Simulation summary

## Mg2BiS (R-3m, rhombohedral)
DFT-PBEsol results
wavenumber of the lowest-lying optical phonon at the Brillouin zone centre (negative if imaginary): 89.98 cm-1